crystal & space group & theory & result \\
\hline
tetragonal Ni5CuAl4 & P4/mmm, tetragonal & MACE-MPA-0 (machine-learned potential) & atomic volume 11.9 A^3/atom \\
tetragonal TaTi6Nb5Al12 & I4mm, tetragonal & PET-OMAD-S (machine-learned potential) & bulk elastic modulus 123 GPa \\